Relaxed structures from a DFT study of Ge on Ga's site at the As core of the 90° Shockley partial in GaAs (F-43m)

They can include metastable forms and reference structures, such as a clean host or a free molecule. Learned potentials proposed many of the starting structures, and made any amorphous part.

The defect in the dipole's cell (As288Ga287Ge, net moment 1 μB), relaxed in r2SCAN:
576
Lattice="19.6274 -19.6999 0.0151 21.968 19.6999 -0.0305 0 0 16.0337" pbc="T T T"
As 20.321 -6.985 0.003
As 27.199 -6.987 0
Ga 22.639 -6.156 0.002
Ga 29.503 -6.205 0.014
Ga 8.604 -6.127 0.006
As 29.566 -3.762 0.029
As 36.233 -3.785 -0.007
As 8.515 -3.665 0.009
As 22.756 -3.698 0.005
Ga 18.192 -2.879 0.001
Ga 25.073 -2.863 0.005
As 18.524 -0.433 0.001
As 25.344 -0.409 -0.002
Ga 20.847 0.419 -0.01
Ga 27.659 0.439 -0.005
As 21.129 2.867 -0.002
As 28.077 2.868 0.012
As 14.351 3 -0.009
Ga 16.64 3.747 -0.003
Ga 23.457 3.707 0.003
As 30.565 6.1 0.017
As 16.709 6.181 0
As 23.575 6.162 -0.004
Ga 32.917 6.91 -0.015
Ga 19.004 6.987 -0.007
Ga 25.902 6.984 0.003
As 19.028 9.431 -0.008
As 25.945 9.443 -0.01
Ga 14.436 10.2 0.019
Ga 21.324 10.262 -0.016
Ga 28.273 10.26 -0.001
As 28.253 12.725 -0.018
Ga 16.687 13.477 -0.016
Ga 31.841 -2.934 0.121
As 3.471 -0.415 0.057
Ga 7.907 0.415 0.057
Ga 30.476 3.619 0.08
As 14.415 12.63 0.057
As 32.281 -0.528 0.263
Ga 13.894 0.617 0.257
Ga 11.634 0.614 1.317
Ga 12.182 -6.068 1.936
As 12.245 -3.58 1.851
Ga 39.258 0.406 1.922
As 10.963 2.935 1.895
Ga 8.702 7.025 1.943
As 21.967 19.269 1.947
As 16.958 -16.837 1.982
Ga 19.262 -15.997 1.994
As 19.157 -13.543 1.999
As 26.044 -13.497 1.984
Ga 14.455 -12.767 2.005
Ga 21.463 -12.718 2
As 14.462 -10.28 1.999
As 21.434 -10.263 2.001
As 28.311 -10.244 1.986
Ga 30.623 -9.488 1.996
Ga 9.818 -9.41 2.015
Ga 16.795 -9.446 2.007
Ga 23.736 -9.432 2.004
As 30.619 -7.063 2.002
As 16.84 -6.976 2.014
As 23.768 -6.981 2.005
As 9.834 -6.913 2.004
Ga 19.178 -6.161 2.01
Ga 26.074 -6.17 2.002
As 5.036 -3.671 2.012
As 19.304 -3.701 2.02
As 26.163 -3.716 2.005
Ga 21.641 -2.865 2.013
Ga 28.464 -2.915 2.012
Ga 35.146 -2.915 2.008
Ga 14.685 -2.823 1.979
As 28.722 -0.462 1.968
As 34.649 -0.548 1.951
As 21.917 -0.413 2.019
Ga 4.652 0.431 2.05
Ga 17.495 0.412 2.031
Ga 24.246 0.437 2.007
As 4.237 2.876 1.989
As 17.71 2.865 2.003
As 24.596 2.88 2.013
Ga 34.13 3.53 1.992
Ga 20.015 3.695 2.007
Ga 26.96 3.697 2.034
Ga 6.488 3.765 1.955
Ga 13.208 3.825 1.97
As 34.089 6.043 1.983
As 20.126 6.148 1.999
As 13.266 6.242 1.998
As 27.066 6.159 2.011
Ga 29.422 6.942 2.034
Ga 15.575 6.981 2.005
Ga 22.433 6.986 2.001
As 15.587 9.413 2.016
As 22.475 9.443 1.992
As 29.459 9.43 2.003
Ga 17.876 10.238 1.994
Ga 24.787 10.273 1.994
As 17.842 12.682 1.988
As 24.768 12.733 1.983
Ga 20.124 13.524 1.978
Ga 27.085 13.567 1.988
As 20.019 15.975 1.96
Ga 22.295 16.814 1.959
Ga 32.895 -6.231 2.071
As 32.884 -3.797 2.14
Ga 7.354 -2.8 2.052
As 15.196 -0.407 2.062
As 31.68 2.739 2.072
As 7.038 -0.344 2.194
Ga 31.049 0.321 2.209
As 11.759 -0.368 3.648
Ga 35.88 0.39 3.83
Ga 11.187 -2.764 3.909
As 38.219 -0.434 3.947
Ga 9.854 3.815 3.925
As 9.844 6.244 3.941
As 20.429 -16.825 3.999
Ga 22.719 -15.991 4.007
As 15.679 -13.547 4.002
As 22.613 -13.541 4.005
Ga 17.997 -12.72 4.004
Ga 24.904 -12.714 4.002
As 10.982 -10.275 4.014
As 17.973 -10.261 4.006
As 24.867 -10.269 4.004
Ga 27.163 -9.467 3.995
Ga 13.305 -9.402 3.995
Ga 20.291 -9.441 4.007
As 20.332 -6.984 4.01
As 27.166 -7.035 4.005
As 13.328 -6.91 3.977
Ga 29.475 -6.314 4.003
Ga 22.646 -6.152 4.01
Ga 15.684 -6.12 4.017
Ga 8.679 -6.016 4.015
As 29.481 -3.902 3.991
As 36.266 -3.775 3.996
As 15.781 -3.651 4.03
As 22.766 -3.697 4.012
As 8.705 -3.504 4.02
Ga 3.797 -2.877 4.002
Ga 18.165 -2.858 4.024
Ga 25.082 -2.87 4.01
As 3.454 -0.422 3.999
As 25.345 -0.418 4.007
Ga 1.127 0.422 3.971
Ga 27.655 0.399 3.953
As 28.137 2.83 4.026
As 35.434 2.83 3.975
As 14.28 2.876 3.958
As 21.137 2.869 4.015
As 7.571 3.001 3.983
Ga 16.579 3.682 4.001
Ga 23.466 3.71 4.016
Ga 37.747 3.694 3.96
As 16.681 6.133 4.005
As 30.594 6.077 4.048
As 23.586 6.17 4.006
Ga 32.937 6.928 3.991
Ga 12.137 7.03 4
Ga 18.981 6.958 3.999
Ga 25.915 7 4.009
As 19.017 9.408 3.992
As 12.132 9.455 4.004
As 25.967 9.467 3.997
Ga 14.44 10.217 4.014
Ga 21.312 10.251 3.993
Ga 28.301 10.3 3.998
As 14.426 12.647 4.031
As 21.282 12.705 3.981
As 28.311 12.785 3.986
Ga 16.703 13.485 3.996
Ga 23.58 13.535 3.981
As 23.471 15.989 3.967
Ga 18.882 16.81 3.969
As 18.501 -0.412 4.086
Ga 14.058 0.407 4.052
Ga 20.847 0.42 4.055
Ga 30.573 3.579 4.085
Ga 31.707 -3.031 4.159
Ga 8.066 0.615 4.267
As 31.207 -0.628 4.618
Ga 10.317 0.61 5.332
As 28.938 -0.598 5.778
As 34.884 -0.469 5.859
Ga 39.341 0.428 5.94
As 10.938 2.932 5.906
As 16.968 -16.825 6.003
Ga 19.272 -15.992 6.01
As 19.164 -13.537 6.013
As 26.041 -13.495 6.02
Ga 14.509 -12.71 6.005
Ga 21.469 -12.717 6.014
As 21.437 -10.261 6.014
As 14.488 -10.24 5.997
As 28.313 -10.247 6
Ga 30.615 -9.464 6.026
Ga 9.82 -9.404 6.016
Ga 16.819 -9.428 6.009
Ga 23.739 -9.433 6.008
As 16.861 -6.967 6.007
As 23.77 -6.983 6.014
As 30.616 -7.035 6.031
As 9.833 -6.91 6.018
Ga 19.196 -6.153 6.015
Ga 26.077 -6.184 6.012
Ga 12.179 -6.064 6.001
As 5.01 -3.695 6.001
As 19.328 -3.697 6.016
As 26.16 -3.737 6.016
As 12.233 -3.573 5.999
Ga 28.466 -2.996 5.98
Ga 21.668 -2.862 6.023
Ga 35.115 -2.936 5.974
Ga 7.319 -2.821 6.003
As 21.999 -0.416 6.039
Ga 4.481 0.428 6.034
Ga 24.333 0.436 6.038
As 4.227 2.885 6.001
As 17.684 2.861 6.013
As 24.617 2.884 6.018
Ga 13.228 3.727 5.97
Ga 20 3.688 6.009
Ga 26.978 3.695 6.004
Ga 34.253 3.674 6.003
Ga 6.492 3.766 6.012
As 20.117 6.145 6.005
As 34.157 6.141 5.993
As 13.252 6.174 5.99
As 27.075 6.16 6.01
Ga 8.706 7.016 5.962
Ga 15.554 6.963 6.004
Ga 22.426 6.982 6.003
Ga 29.423 6.963 6.022
As 15.578 9.401 6.011
As 22.47 9.438 5.997
As 29.458 9.444 6.005
Ga 17.876 10.215 5.995
Ga 24.782 10.267 5.995
As 17.858 12.655 5.982
As 24.758 12.724 5.986
Ga 20.133 13.522 5.986
Ga 27.074 13.549 5.982
As 20.04 15.975 5.971
Ga 22.315 16.822 5.978
As 22.044 19.284 5.972
Ga 32.919 -6.278 6.055
As 32.896 -3.849 6.102
Ga 14.644 -2.793 6.056
As 6.77 -0.405 6.085
Ga 17.319 0.418 6.081
As 31.922 2.805 6.098
As 14.925 -0.34 6.199
Ga 32.631 0.418 6.302
As 10.195 -0.393 7.648
Ga 35.977 0.377 7.842
Ga 10.827 -2.787 7.909
As 38.275 -0.442 7.947
Ga 9.867 3.783 7.925
As 20.433 -16.822 8.021
Ga 22.721 -15.987 8.022
As 15.681 -13.537 8.016
As 22.623 -13.531 8.02
Ga 18 -12.712 8.019
Ga 24.905 -12.668 8.014
As 10.985 -10.259 8.025
As 17.975 -10.25 8.019
As 24.884 -10.225 8.015
Ga 13.318 -9.423 8.006
Ga 20.295 -9.43 8.02
Ga 27.188 -9.42 8.005
As 20.339 -6.971 8.023
As 27.218 -6.972 8.018
As 13.36 -6.948 7.985
Ga 29.524 -6.179 8.034
Ga 8.604 -6.124 8.023
Ga 15.709 -6.146 8.015
Ga 22.66 -6.143 8.023
As 36.269 -3.813 7.951
As 8.513 -3.663 8.025
As 15.836 -3.688 8.014
As 22.796 -3.684 8.027
As 29.588 -3.721 8.03
Ga 3.827 -2.868 8.021
Ga 18.198 -2.872 8.023
Ga 25.127 -2.851 8.026
As 18.533 -0.427 8.024
As 25.572 -0.413 7.978
Ga 1.149 0.425 8.037
Ga 20.861 0.421 8.017
Ga 28.004 0.416 7.967
As 35.45 2.813 7.999
As 7.622 2.89 7.994
As 21.131 2.871 8.013
As 28.197 2.865 7.986
As 14.347 3 8.007
Ga 30.603 3.617 8.049
Ga 23.46 3.711 8.008
Ga 37.758 3.702 7.991
Ga 16.633 3.752 8.012
As 30.605 6.106 8.019
As 9.836 6.216 7.962
As 16.704 6.185 8.012
As 23.575 6.166 8.008
Ga 32.945 6.95 7.997
Ga 12.134 6.997 7.993
Ga 19.001 6.987 8.008
Ga 25.903 6.986 8.004
As 12.132 9.428 8.005
As 19.028 9.429 8.004
As 25.946 9.446 8.002
Ga 14.44 10.195 8.018
Ga 21.323 10.263 8.001
Ga 28.273 10.265 8.004
As 14.427 12.624 8.037
As 21.294 12.715 7.993
As 28.252 12.73 7.994
Ga 16.711 13.449 7.977
Ga 23.594 13.544 7.993
As 23.494 15.998 7.985
Ga 18.882 16.792 7.97
As 3.487 -0.413 8.085
Ga 7.903 0.416 8.071
Ga 31.913 -3.027 8.169
Ga 13.887 0.617 8.274
As 32.52 -0.635 8.58
Ga 11.629 0.615 9.331
As 34.775 -0.659 9.691
As 12.242 -3.576 9.869
As 10.961 2.935 9.912
As 16.974 -16.828 10.022
Ga 19.277 -15.987 10.027
As 19.165 -13.534 10.024
As 26.045 -13.494 10.004
Ga 14.471 -12.751 10.021
Ga 21.471 -12.708 10.022
As 14.47 -10.267 10.018
As 21.446 -10.253 10.022
As 28.309 -10.24 10.007
Ga 30.614 -9.479 10.023
Ga 9.82 -9.403 10.033
Ga 16.804 -9.438 10.025
Ga 23.75 -9.417 10.024
As 16.849 -6.968 10.032
As 23.793 -6.964 10.026
As 30.613 -7.047 10.035
As 9.834 -6.908 10.023
Ga 19.188 -6.154 10.028
Ga 12.182 -6.064 9.956
Ga 26.103 -6.145 10.024
As 5.036 -3.672 10.034
As 19.322 -3.693 10.036
As 26.225 -3.686 10.032
Ga 35.153 -3.075 9.967
Ga 21.665 -2.856 10.025
Ga 14.682 -2.821 9.996
As 21.993 -0.408 10.012
Ga 17.488 0.418 10.043
Ga 24.362 0.428 9.974
Ga 39.296 0.421 9.977
As 4.239 2.878 10.011
As 17.707 2.871 10.017
As 24.62 2.88 9.999
Ga 34.162 3.572 10.003
Ga 20.013 3.701 10.018
Ga 26.981 3.691 9.99
Ga 6.489 3.767 9.974
Ga 13.205 3.824 9.986
As 34.106 6.071 9.997
As 13.265 6.24 10.014
As 20.123 6.154 10.014
As 27.075 6.156 9.999
Ga 8.701 7.028 9.963
Ga 15.574 6.981 10.019
Ga 22.431 6.989 10.013
Ga 29.424 6.96 10.017
As 15.585 9.412 10.025
As 22.473 9.445 10.008
As 29.459 9.442 10.006
Ga 17.878 10.227 10.008
Ga 24.787 10.273 10.007
As 17.849 12.668 9.996
As 24.768 12.733 10.001
Ga 20.129 13.517 9.996
Ga 27.086 13.566 10.005
As 20.026 15.969 9.981
Ga 22.301 16.814 9.984
As 21.988 19.272 9.99
Ga 32.923 -6.339 10.082
Ga 28.543 -2.881 10.051
Ga 7.355 -2.801 10.072
As 15.191 -0.405 10.077
As 28.96 -0.434 10.075
Ga 4.657 0.432 10.079
As 31.717 2.827 10.119
As 32.914 -3.927 10.164
As 7.042 -0.345 10.213
Ga 31.298 0.42 10.384
As 11.755 -0.367 11.666
Ga 11.185 -2.764 11.927
As 38.106 -0.45 11.917
Ga 35.707 0.33 11.869
Ga 9.855 3.813 11.942
As 20.438 -16.823 12.028
Ga 22.727 -15.983 12.03
As 15.655 -13.572 12.023
As 22.621 -13.532 12.026
Ga 17.981 -12.733 12.027
Ga 24.912 -12.699 12.022
As 10.98 -10.282 12.033
As 17.966 -10.272 12.024
As 24.884 -10.247 12.024
Ga 13.301 -9.408 12.015
Ga 20.288 -9.443 12.026
Ga 27.181 -9.431 12.017
As 20.337 -6.984 12.026
As 27.205 -6.985 12.03
As 13.327 -6.914 11.995
Ga 29.513 -6.218 12.044
Ga 15.683 -6.122 12.033
Ga 22.654 -6.146 12.026
Ga 8.679 -6.018 12.034
As 36.265 -3.81 12.003
As 15.781 -3.653 12.044
As 22.786 -3.69 12.026
As 8.704 -3.506 12.039
Ga 3.796 -2.88 12.025
Ga 18.164 -2.857 12.032
Ga 25.109 -2.857 12.027
As 3.455 -0.424 12.028
As 25.404 -0.405 12.014
Ga 1.128 0.422 12.012
Ga 20.861 0.42 12.034
Ga 27.722 0.457 11.977
As 35.385 2.781 11.989
As 14.282 2.877 11.974
As 21.143 2.87 12.017
As 28.093 2.886 12.025
As 7.573 2.998 12.001
Ga 16.58 3.687 12.017
Ga 23.474 3.707 12.009
Ga 37.722 3.665 11.991
As 16.68 6.138 12.023
As 30.567 6.132 12.047
As 9.844 6.241 11.958
As 23.588 6.166 12.011
Ga 32.927 6.919 12.009
Ga 12.136 7.024 12.016
Ga 18.98 6.962 12.018
Ga 25.918 6.992 12.008
As 12.131 9.448 12.02
As 19.013 9.412 12.016
As 25.968 9.461 12.006
Ga 14.447 10.186 12.039
Ga 21.311 10.249 12.012
Ga 28.3 10.298 12.01
As 21.279 12.703 12.004
As 28.311 12.782 12.003
Ga 16.708 13.453 12.006
Ga 23.579 13.531 12.001
As 23.469 15.986 11.992
Ga 18.869 16.801 11.979
As 29.572 -3.768 12.06
As 18.509 -0.411 12.084
Ga 14.056 0.408 12.068
Ga 30.479 3.665 12.078
As 14.436 12.605 12.067
Ga 31.87 -3.04 12.194
Ga 8.068 0.613 12.285
As 32.324 -0.623 12.46
Ga 10.322 0.61 13.357
As 34.674 -0.598 13.854
Ga 39.231 0.402 13.949
As 10.941 2.933 13.924
As 16.948 -16.842 14.021
Ga 19.259 -16.002 14.027
As 19.154 -13.546 14.031
As 26.042 -13.497 14.037
Ga 14.444 -12.784 14.025
Ga 21.462 -12.719 14.031
As 14.456 -10.293 14.014
As 21.437 -10.261 14.031
As 28.308 -10.251 14.017
Ga 16.792 -9.46 14.025
Ga 30.608 -9.476 14.037
Ga 9.818 -9.411 14.036
Ga 23.741 -9.425 14.025
As 16.846 -6.991 14.022
As 23.778 -6.971 14.031
As 9.833 -6.916 14.035
Ga 19.182 -6.167 14.026
Ga 26.086 -6.154 14.033
Ga 12.178 -6.068 14.018
As 5.012 -3.701 14.02
As 19.315 -3.708 14.024
As 26.187 -3.697 14.04
As 12.233 -3.576 14.015
Ga 35.112 -3.012 13.996
Ga 21.653 -2.87 14.026
Ga 7.32 -2.825 14.022
As 21.966 -0.421 14.028
As 28.728 -0.436 14.017
Ga 24.283 0.441 14.014
As 4.233 2.884 14.02
As 17.69 2.861 14.025
As 24.592 2.886 14.027
Ga 34.111 3.493 14.021
Ga 13.232 3.725 13.986
Ga 20.009 3.686 14.02
Ga 26.94 3.716 14.035
Ga 6.496 3.765 14.03
As 34.073 6.017 14.009
As 20.121 6.143 14.021
As 13.255 6.171 14.005
As 27.059 6.173 14.026
Ga 8.705 7.012 13.978
Ga 15.557 6.96 14.029
Ga 22.432 6.975 14.017
Ga 29.405 6.976 14.047
As 15.579 9.398 14.045
As 22.471 9.433 14.014
As 29.451 9.452 14.025
Ga 17.872 10.223 14.021
Ga 24.785 10.258 14.011
As 17.843 12.666 14.019
As 24.759 12.716 14.003
Ga 20.122 13.523 14.006
Ga 27.074 13.542 14.001
As 20.019 15.978 13.991
Ga 22.296 16.822 13.994
As 21.972 19.28 13.978
As 30.609 -7.05 14.05
Ga 32.916 -6.331 14.093
Ga 28.503 -2.914 14.061
Ga 14.644 -2.794 14.07
As 6.777 -0.408 14.105
Ga 4.488 0.427 14.053
Ga 17.326 0.418 14.086
As 31.613 2.74 14.092
As 32.897 -3.924 14.176
As 14.93 -0.341 14.211
Ge 31.072 0.28 14.317
As 10.198 -0.395 15.67
Ga 10.83 -2.79 15.926
As 38.129 -0.456 15.942
Ga 9.869 3.782 15.943
As 20.43 -16.828 16.03
Ga 22.717 -15.992 16.035
As 15.648 -13.571 16.03
As 22.619 -13.537 16.033
Ga 17.973 -12.733 16.033
Ga 24.9 -12.674 16.029
As 10.974 -10.288 16.039
As 17.957 -10.269 16.034
As 24.876 -10.233 16.031
Ga 13.304 -9.443 16.02
Ga 20.279 -9.444 16.033
Ga 27.179 -9.43 16.021
As 13.354 -6.963 15.999
Ga 15.702 -6.156 16.029
As 15.831 -3.696 16.027
Ga 3.822 -2.869 16.034
Ga 35.741 0.297 16.013
Ga 1.123 0.416 16.031
As 35.378 2.758 16.011
As 7.626 2.889 16.011
Ga 37.7 3.665 15.994
As 9.838 6.214 15.977
Ga 12.136 6.991 16.006
As 12.134 9.42 16.014
As 21.29 12.715 16.009
Ga 23.59 13.541 16.007
As 23.488 15.997 15.995
Ga 18.85 16.796 15.99
